{"formula": "Ir2CoNi", "sg": "C2/m, monoclinic", "case": "-0.75% uniaxial strain along [100]", "xc": "GGA-PBEsol", "density of states within about 0.2 eV of the Fermi level [states/eV per atom]": 1.363, "mean Fermi velocity [10⁵ m/s]": 3.281, "spin polarisation near the Fermi level [%]": -13.27, "largest spin moment on one atom [μB]": 1.496, "energy relative to the unstrained cell [meV/atom]": 0.985, "uniaxial stress, positive in tension [GPa]": -3.465}
{"formula": "As2O2Se", "sg": "I4/mmm, tetragonal", "xc": "DFT-LDA", "density of states within about 0.2 eV of the Fermi level [states/eV per atom]": 0.063}
{"formula": "Ru2Co", "sg": "P6_3/mmc, hexagonal", "xc": "GGA-PBEsol", "density of states within about 0.2 eV of the Fermi level [states/eV per atom]": 1.348, "spin polarisation near the Fermi level [%]": 8.05, "largest spin moment on one atom [μB]": 0.767}
{"formula": "Nb4C3", "sg": "I4/mmm", "xc": "rev-vdW-DF2", "density of states within about 0.2 eV of the Fermi level [states/eV per atom]": 0.416}